EAM (force field) gives TiTaWAl (F-43m) a polycrystalline longitudinal elastic wave velocity vl of 4.575 km/s, a vt (polycrystal) of 2.115 km/s and a ΘD (elastic) of 272.0 K.
DFT (PBEsol) gives MgZn3TeS2Se (Amm2) a polycrystalline longitudinal elastic wave velocity vl of 4.504 km/s, a vt (polycrystal) of 2.322 km/s and a ΘD (elastic) of 272.6 K.
PET-OMAD-S (machine-learned potential) predicts that B2 LuPd has a polycrystalline longitudinal elastic wave velocity vl of 3.512 km/s, a vt (polycrystal) of 1.702 km/s and a ΘD (elastic) of 211.3 K.
DFT (PBEsol) gives Al5P2Sb3 (C2) a polycrystalline longitudinal elastic wave velocity vl of 5.481 km/s, a vt (polycrystal) of 3.058 km/s and a ΘD (elastic) of 345.5 K.
DFT (PBEsol) gives InGa2Al2P5 (Imm2) a polycrystalline longitudinal elastic wave velocity vl of 6.244 km/s, a vt (polycrystal) of 3.511 km/s and a ΘD (elastic) of 420.0 K.
DFT (LDA) predicts that ScRhS (F-43m) has a polycrystalline longitudinal elastic wave velocity vl of 5.651 km/s, a vt (polycrystal) of 2.473 km/s and a ΘD (elastic) of 327.6 K.
DFT (PBEsol) gives Rh10SnPb (C2/m) (remark: doubtful: it relaxed to a cell whose proportions differ from the given one's by over 8%) a polycrystalline longitudinal elastic wave velocity vl of 5.403 km/s, a vt (polycrystal) of 2.793 km/s and a ΘD (elastic) of 380.6 K.
PET-MAD-S 1.6 (machine-learned potential) predicts that In3Ga3Sb2As3P (Cm) has a polycrystalline longitudinal elastic wave velocity vl of 4.169 km/s, a vt (polycrystal) of 2.329 km/s and a ΘD (elastic) of 257.3 K.
HISS gives Ga4SiGeSe2 (I-4) a polycrystalline longitudinal elastic wave velocity vl of 5.020 km/s, a vt (polycrystal) of 2.917 km/s and a ΘD (elastic) of 338.0 K.
DFT (PBEsol) predicts that HfNbTi2N2 (Pm) has a polycrystalline longitudinal elastic wave velocity vl of 6.664 km/s, a vt (polycrystal) of 3.711 km/s and a ΘD (elastic) of 522.2 K.
hybrid DFT (HSE06) predicts that TaMo2N3 (R32) has a polycrystalline longitudinal elastic wave velocity vl of 7.663 km/s, a vt (polycrystal) of 4.312 km/s and a ΘD (elastic) of 659.9 K.
DFT (PBEsol) predicts that WNi3Pd (Cm) has a polycrystalline longitudinal elastic wave velocity vl of 5.509 km/s, a vt (polycrystal) of 2.779 km/s and a ΘD (elastic) of 403.5 K.
DFT (PBEsol) predicts that InAl2Ga4P4Sb3 (Cm) has a polycrystalline longitudinal elastic wave velocity vl of 4.993 km/s, a vt (polycrystal) of 2.837 km/s and a ΘD (elastic) of 324.8 K.
DFT (PBEsol) gives HfZrTa2N2 (Imma) a polycrystalline longitudinal elastic wave velocity vl of 5.386 km/s, a vt (polycrystal) of 2.872 km/s and a ΘD (elastic) of 396.3 K.
DFT (PBEsol) gives SrLaAgGe (F-43m) a polycrystalline longitudinal elastic wave velocity vl of 3.713 km/s, a vt (polycrystal) of 2.037 km/s and a ΘD (elastic) of 226.8 K.
MACE-MPA-0 (machine-learned potential) predicts that Zr6ZnAg (Pm-3) has a polycrystalline longitudinal elastic wave velocity vl of 4.437 km/s, a vt (polycrystal) of 2.289 km/s and a ΘD (elastic) of 278.4 K.
PET-OMAD-S (machine-learned potential) predicts that Al2InGa2As5 (Cm) has a polycrystalline longitudinal elastic wave velocity vl of 4.712 km/s, a vt (polycrystal) of 2.627 km/s and a ΘD (elastic) of 302.7 K.
DFT (PBEsol) gives Be2Al2Si2P5N (P1) a polycrystalline longitudinal elastic wave velocity vl of 8.420 km/s, a vt (polycrystal) of 4.877 km/s and a ΘD (elastic) of 642.4 K.
PET-OMat-S (machine-learned potential) gives TiTa2Mo (F-43m) a polycrystalline longitudinal elastic wave velocity vl of 4.010 km/s, a vt (polycrystal) of 1.216 km/s and a ΘD (elastic) of 159.9 K.
DFT (PBEsol) predicts that EuScZn4 (Pmmm) has a polycrystalline longitudinal elastic wave velocity vl of 3.993 km/s, a vt (polycrystal) of 2.266 km/s and a ΘD (elastic) of 284.4 K.
DFT (PBEsol) gives Au10ZnAg (C2/m) a polycrystalline longitudinal elastic wave velocity vl of 3.397 km/s, a vt (polycrystal) of 1.296 km/s and a ΘD (elastic) of 171.1 K.
DFT (r2SCAN) gives fluorite-type SrCl2 (Fm-3m) a polycrystalline longitudinal elastic wave velocity vl of 4.347 km/s, a vt (polycrystal) of 2.221 km/s and a ΘD (elastic) of 242.6 K. Experiment gives it a longitudinal speed of sound of 4.284 km/s (fluorite, 298 K, isotropic Hill average from single-crystal constants, Brillouin scattering elastic constants), a transverse speed of sound of 2.116 km/s (fluorite) and a Debye temperature of 235.7 K (fluorite, single crystal, 300 K, from elastic constants, isotropic Hill average from single-crystal elastic constants, ultrasonic pulse).
MACE-MPA-0 (machine-learned potential) predicts that TaNbVW (F-43m) has a polycrystalline longitudinal elastic wave velocity vl of 4.674 km/s, a vt (polycrystal) of 1.883 km/s and a ΘD (elastic) of 249.5 K.
N12 gives TaNbWZn (I4/mmm) a polycrystalline longitudinal elastic wave velocity vl of 4.678 km/s, a vt (polycrystal) of 2.323 km/s and a ΘD (elastic) of 306.4 K.
DFT (PBEsol) gives Ca4Si2Se7S (Pm) a polycrystalline longitudinal elastic wave velocity vl of 4.068 km/s, a vt (polycrystal) of 2.235 km/s and a ΘD (elastic) of 255.0 K.
DFT (PBEsol) gives W2TaVC2 (Cm) a polycrystalline longitudinal elastic wave velocity vl of 5.375 km/s, a vt (polycrystal) of 2.568 km/s and a ΘD (elastic) of 372.7 K.
DFT (PBEsol) gives Ga2Al2As3Sb (Cmm2) a polycrystalline longitudinal elastic wave velocity vl of 4.999 km/s, a vt (polycrystal) of 2.850 km/s and a ΘD (elastic) of 325.6 K.
DFT (PBEsol) predicts that CuSn2 (Fm-3m) has a polycrystalline longitudinal elastic wave velocity vl of 3.446 km/s, a vt (polycrystal) of 1.273 km/s and a ΘD (elastic) of 154.3 K.
DFT (PBEsol) gives Ba2MgCdAu4Zn2 (C222) a polycrystalline longitudinal elastic wave velocity vl of 2.985 km/s, a vt (polycrystal) of 1.349 km/s and a ΘD (elastic) of 158.5 K.
DFT (PBEsol) predicts that Hf3Zr3AuSn (R3) has a polycrystalline longitudinal elastic wave velocity vl of 4.352 km/s, a vt (polycrystal) of 2.450 km/s and a ΘD (elastic) of 296.5 K.
DFT (PBEsol) gives SrInAlTe2Se2 (Pnc2) a polycrystalline longitudinal elastic wave velocity vl of 3.091 km/s, a vt (polycrystal) of 1.757 km/s and a ΘD (elastic) of 185.5 K.
hybrid DFT (HSE06) gives Ta3NbW2Zn2 (I4mm) a polycrystalline longitudinal elastic wave velocity vl of 4.852 km/s, a vt (polycrystal) of 2.662 km/s and a ΘD (elastic) of 347.3 K.